First-principles data

Within r2SCAN, AgGaSeS (I2₁2₁2₁) is found to have a √⟨u²⟩ per Cartesian component for Ag at 298 K of 0.183 angstrom, a √⟨u²⟩ per Cartesian component for Ga at 298 K of 0.111 angstrom, a √⟨u²⟩ per Cartesian component for Se at 298 K of 0.123 angstrom and a √⟨u²⟩ per Cartesian component for S at 298 K of 0.119 angstrom.
Within r2SCAN+U, MnPO₄ (C2/c) is found to have a √⟨u²⟩ per Cartesian component for Mn at 298 K of 0.071 angstrom, a √⟨u²⟩ per Cartesian component for P at 298 K of 0.062 angstrom and a √⟨u²⟩ per Cartesian component for O at 298 K of 0.082 angstrom.